First-principles data

| Crystal | Space group | System | Functional | Remark | Result |
|---|---|---|---|---|---|
| Ru | P63/mmc | Ca diffusion by exchange with a vacancy, occupying the Ru lattice site, associated with a missing Ru atom | r²SCAN | this method missed its lab check on differences between solutes | activation energy of diffusion with equilibrium vacancies 4.28 eV; diffusion activation energy at constant vacancy concentration 1.46 eV |
| Zr | P63/mmc | Ge diffusion by exchange with a vacancy, occupying the Zr lattice site, associated with a missing Zr atom | RPBE on r2SCAN geometries | the same calculation in r2SCAN missed its lab check on differences between solutes | activation energy of diffusion with equilibrium vacancies 2.83 eV; diffusion activation energy at constant vacancy concentration 0.78 eV |
| TaN | P-6m2 | Bi diffusion by exchange with a vacancy, N sublattice, paired with V_N, rich limits at the elemental references or the onset of spontaneous vacancy formation, other compounds not considered | optB86b-vdW on r2SCAN geometries | the same calculation in r2SCAN missed its lab check; a structure wasn't relaxed in its final electronic state; diffusion in real samples may be far faster | activation energy for diffusion including vacancy formation in the tantalum-rich limit 6.12 eV; activation energy for diffusion including vacancy formation in the nitrogen-rich limit 8.79 eV |
| Ti2AlN | P63/mmc | Be migration by the vacancy mechanism, on Al's site, paired with a vacancy of Al | optB86b-vdW on r2SCAN geometries | the same calculation in r2SCAN missed its lab check; diffusion in real samples may be far faster | equilibrium-vacancy diffusion activation energy with μ_Al set to bulk Al 3.92 eV |
| Al | Fm-3m | Y diffusion by exchange with a vacancy, occupying the Al lattice site, associated with a missing Al atom | PBEsol on r2SCAN geometries | the same calculation in r2SCAN missed its lab check on differences between solutes | activation energy of diffusion with equilibrium vacancies 1.05 eV; diffusion activation energy at constant vacancy concentration 0.36 eV |
| RhSi | Pnma | Ag migration by the vacancy mechanism, on Si's site, paired with a vacancy of Si, axes b < a < c, rich limits set by the pure elements or spontaneous vacancies, ignoring other compounds | RPBE on r2SCAN geometries | the same calculation in r2SCAN missed its lab check; diffusion in real samples may be far faster | activation energy for diffusion including vacancy formation in the rhodium-rich limit 1.58 eV; activation energy for diffusion including vacancy formation in the silicon-rich limit 3.16 eV |
| MoSi2 | I4/mmm | Nb diffusion by exchange with a vacancy, Mo sublattice, paired with V_Mo, rich limits at the elemental references or the onset of spontaneous vacancy formation, other compounds not considered | RPBE on r2SCAN geometries | the same calculation in r2SCAN missed its lab check; may not be converged with the cell's size; a structure wasn't relaxed in its final electronic state; an upper bound; diffusion in real samples may be far faster | activation energy for diffusion including vacancy formation in the molybdenum-rich limit 9.42 eV; activation energy for diffusion including vacancy formation in the silicon-rich limit 8.03 eV |
| ZrC | Fm-3m | Li migration by the vacancy mechanism, on Zr's site, paired with a vacancy of Zr, rich limits set by the pure elements or spontaneous vacancies, ignoring other compounds | optB86b-vdW on r2SCAN geometries | the same calculation in r2SCAN missed its lab check; diffusion in real samples may be far faster | activation energy for diffusion including vacancy formation in the zirconium-rich limit 9.58 eV; activation energy for diffusion including vacancy formation in the carbon-rich limit 8.40 eV |